PBEsol run on SnAsSe, 2D sheet finished: heat of formation = -0.12 eV/atom
PET-OMat-S+D3(BJ) (machine-learned potential) run on WMoSSe3 (space group Cm) finished: heat of formation = -0.71 eV/atom
revTPSS run on PtSn2S6, sheet (remark: doubtful: it includes the strain energy of another functional's geometry) finished: heat of formation = -0.45 eV/atom
PBE run on CdZnSn2O6 (space group R3) finished: heat of formation = -1.43 eV/atom
r²SCAN run on Sn2HfSiO8 (space group Cmm2) (remark: doubtful: it includes the strain energy of another functional's geometry) finished: heat of formation = -2.59 eV/atom
rev-vdW-DF2 run on Ga2TeSe (space group P63mc) finished: heat of formation = -0.42 eV/atom
MACE-MPA-0 (machine-learned potential) run on GeAl2SnO6 (space group R3) finished: heat of formation = -2.18 eV/atom
PBE+D3(BJ) run on Zn4CdS5 (space group R3m) (remark: doubtful: it includes the strain energy of another functional's geometry) finished: heat of formation = -0.82 eV/atom